Calculated properties

Crystal	Functional	Energy referenced to the starting point [eV]
Si: silicon with 3 H added and 1 Si removed, in charge state +1, structure 5aecdb	PBEsol	-2.94
InP: InP with 1 Si and 2 H added, and 2 In removed, structure bb84a5	PBEsol	1.13
In2O3: In2O3 with 1 Ga, 1 O and 1 H added, and 1 In removed, in charge state +1, structure 41832c	PBEsol	-0.48
Ge: germanium with 2 N and 1 Si added, in charge state +2, structure 14f928	r2SCAN meta-GGA	-4.09
HfO2: polar orthorhombic HfO2 with 3 Si and 1 H added, and 3 Hf removed, in charge state −1, structure b54c11	r2SCAN meta-GGA	-2.32
SiC: 4H-SiC with 3 N added and 1 C removed, structure 8aca80	r2SCAN meta-GGA	-1.41
WS2: monolayer WS2 with 3 W removed, structure 5cc0d0	PBEsol	-1.10
BN: monolayer hexagonal BN with 1 B, 1 F and 1 O added, and 2 N removed, structure 1ad68a	PBEsol	2.09
ZrO2: monoclinic ZrO2 with 1 Nb added, and 2 O and 1 Zr removed, in charge state +2, structure 3fd31a	PBEsol	0.02
AlN: AlN with 1 Ge added, and 1 Al and 2 N removed, in charge state −1, structure 0c6dc0	r2SCAN meta-GGA	-1.67
Al2O3: α-Al2O3 with 1 C, 1 N and 1 H added, and 1 Al removed, in charge state −1, structure c297f9	r2SCAN meta-GGA	-8.79
GaN: the GaN(10−10) surface with 1 Ga and 4 H added, structure 3e9cea	PBEsol	-2.04